| Crystal | System | Functional | Remark | Shortest bond from adsorbate Mo to surface Mo [Å] |
|---|---|---|---|---|
| MoO2Cl2 on Mo(110) bearing a (2×1) half layer of O at threefold sites | not dissociated, surface concentration 0.89E14 cm-2 | rev-vdW-DF2 | partly dissociated, with a bond stretched by over 18% | 2.65 |